Calculations on Na2PdNiO4 (space group P2/m) (spins 120° spiral) with AM05 yield a total magnetic moment per atom of 0.00 μ_B/atom.